crystal	symmetry	functional	result
CaLa3Fe4O12	Pm	r2SCAN meta-GGA	largest atomic moment 3.64 μB; magnetisation 0.00 T; size of the spin polarisation at Fermi level 0.00 %; lead of parallel spins over the best other order -137 meV per magnetic atom
K5Se3	I4/m	HSE06 hybrid DFT	calculated least direct gap 1.65 eV; calculated band gap with spin-orbit coupling 1.49 eV